DFT results

Q: What does LDA give for monoclinic PbGeSiN4 in Pm (remark: doubtful)?
A: The hole eff. mass (directional harmonic avg.) is 1.572 m0.

Task: estimate the PBEsol result for a two-dimensional crystal of ScFeCl6 (biaxially strained in plane by -1%) (remark: doubtful).
Answer: hole eff. mass (directional harmonic avg.) 3.753 m0

Q: What does PBE+D3(BJ) give for In3GaTeSe3 in Cm?
A: The hole eff. mass (directional harmonic avg.) is 0.114 m0.

Task: estimate the PBEsol result for monoclinic InGaO3 in Cm (-1.6% [001] uniaxial strain).
Answer: hole eff. mass (directional harmonic avg.) 1.921 m0, strain energy 1.264 meV per atom and uniaxial tensile stress (negative in compression) -2.019 GPa

Task: estimate the PBE result for PbF2 in Fm-3m (remark: doubtful).
Answer: hole eff. mass (directional harmonic avg.) 5.664 m0

Q: What does r²SCAN give for rhombohedral YAlPAs in R3m (remark: doubtful)?
A: The hole eff. mass (directional harmonic avg.) is 1.342 m0.

Task: estimate the PBE+D3(BJ) result for tetragonal Na3HI2 in P4/mmm.
Answer: hole eff. mass (directional harmonic avg.) 1.380 m0, elastic stiffness constant C11 30.13 GPa, elastic stiffness constant C12 9.98 GPa, elastic stiffness constant C13 1.32 GPa and elastic stiffness constant C33 21.91 GPa

Task: estimate the PBE result for 19H-SiC in P3m1 (+2.4% biaxial strain in the (0001) plane, other dimensions held).
Answer: hole eff. mass (directional harmonic avg.) 0.525 m0, strain energy 20.87 meV per atom and average in-plane normal stress (+ tensile, − compressive) 12.68 GPa
In the lab, unstrained SiC (phase not stated) shows a hole mass of 1 m_e.

Q: What does r²SCAN+rVV10 give for monoclinic Ga2Al2GeO8 in C2/m (+0.5% [010] uniaxial strain)?
A: The hole eff. mass (directional harmonic avg.) is 2.908 m0.

Task: estimate the PBE+D3 result for orthorhombic ordered AlP0.25Sb0.75 in Pmm2 (+1% biaxial strain parallel to (001)) (remark: doubtful).
Answer: hole eff. mass (directional harmonic avg.) 0.352 m0

Task: estimate the revPBE result for rhombohedral LaYAl2O6 in R32 (-1% biaxial strain parallel to (0001)).
Answer: hole eff. mass (directional harmonic avg.) 1.642 m0, strain energy 2.881 meV per atom and average in-plane normal stress (+ tensile, − compressive) -4.368 GPa

Q: What does PBEsol give for monoclinic ordered Mg0.5Cd0.25Zn0.25S in Pm (+1.5% biaxial strain parallel to (010))?
A: The hole eff. mass (directional harmonic avg.) is 0.445 m0, the strain energy is 2.986 meV per atom and the average in-plane normal stress (+ tensile, − compressive) is 1.544 GPa.

Task: estimate the PBE result for trigonal ordered In0.5Ga0.5AlS3 in P-3m1.
Answer: hole eff. mass (directional harmonic avg.) 0.329 m0

Task: estimate the r²SCAN result for thortveitite (Sc2Si2O7).
Answer: hole eff. mass (directional harmonic avg.) 3.109 m0

Task: estimate the revPBE+D3(BJ) result for rhombohedral AlB5N6 in R32 (-1% biaxial strain parallel to (0001)).
Answer: hole eff. mass (directional harmonic avg.) 0.994 m0

Task: estimate the GFN1-xTB (tight binding) result for orthorhombic ordered Zr0.25Ti0.75O2 in C222 (+1.5% [010] uniaxial strain) (remark: doubtful).
Answer: hole eff. mass (directional harmonic avg.) 3.770 m0

Task: estimate the PBEsol result for Sc4GeO8 in C2/m (remark: doubtful).
Answer: hole eff. mass (directional harmonic avg.) 6.364 m0

Q: What does GFN1-xTB (tight binding) give for trigonal TiO2 in P3_221 (-2.4% biaxial strain parallel to (11-20)) (remark: doubtful)?
A: The hole eff. mass (directional harmonic avg.) is 3.472 m0.
When unstrained TiO2 (anatase, I41/amd) is measured, the hole mass is 0.8 m_e (298 K).

Task: estimate the PBEsol result for KAgAlF5 in Pmmm (+3.38% shear strain between [001] and [100]) (remark: doubtful).
Answer: hole eff. mass (directional harmonic avg.) 4.955 m0

Q: What does PBE give for Cs3NbO8 in I-42m (remark: doubtful)?
A: The hole eff. mass (directional harmonic avg.) is 4.905 m0.

Q: What does PBE+D3(BJ) give for monoclinic ordered W0.5Mo0.5S1.75Se0.25 in Pm?
A: The hole eff. mass (directional harmonic avg.) is 0.722 m0.

Q: What does PBEsol give for monoclinic ordered SnS1.25Se0.75 in Cm?
A: The hole eff. mass (directional harmonic avg.) is 0.919 m0.

Task: estimate the PBE+D3(BJ) result for orthorhombic ordered WS1.5Te0.5 in Imm2 (+2.4% biaxial strain parallel to (010)) (remark: doubtful: the gap is so narrow that the bands may be inverted).
Answer: hole eff. mass (directional harmonic avg.) 0.752 m0

Task: estimate the LDA result for B2NP in Amm2.
Answer: hole eff. mass (directional harmonic avg.) 0.479 m0

Task: estimate the PBE result for YGa2Al3N6 in Cm.
Answer: hole eff. mass (directional harmonic avg.) 1.423 m0

Task: estimate the LDA result for K3P in P63/mmc (+1.8% shear strain between [1-100] and [0001]) (remark: doubtful).
Answer: hole eff. mass (directional harmonic avg.) 1.508 m0

Task: estimate the PBE+D3(BJ) result for tetragonal CdSnO2 in P4/nmm (with the lattice vectors of MgSnO2).
Answer: hole eff. mass (directional harmonic avg.) 0.465 m0

Task: estimate the PBE result for Mg3CdZn2O6 in Cm (+1% biaxial strain in the (001) plane) (remark: doubtful).
Answer: hole eff. mass (directional harmonic avg.) 0.978 m0

Task: estimate the LDA result for β-Sn3N4.
Answer: hole eff. mass (directional harmonic avg.) 3.504 m0, VRH shear modulus G 43.77 GPa, Young's modulus (Voigt–Reuss–Hill average) 118.1 GPa, elastic stiffness constant C11 178.5 GPa, elastic stiffness constant C12 120.2 GPa and elastic stiffness constant C13 71.59 GPa
When Sn3N4 (γ, spinel, Fd-3m) is measured, the shear modulus is 64 GPa (nanoindentation).

Task: estimate the r²SCAN+rVV10 result for orthorhombic SrPbZr2O6 in Pmm2 (remark: doubtful).
Answer: hole eff. mass (directional harmonic avg.) 1.867 m0

Task: estimate the PBEsol result for cubic ZrO2 in Fm-3m.
Answer: hole eff. mass (directional harmonic avg.) 0.698 m0

Task: estimate the PBEsol result for rhombohedral LiSbTe2 in R-3m.
Answer: hole eff. mass (directional harmonic avg.) 0.581 m0, VRH shear modulus G 23.59 GPa, Young's modulus (Voigt–Reuss–Hill average) 58.57 GPa, elastic stiffness constant C11 72.83 GPa and elastic stiffness constant C12 19.21 GPa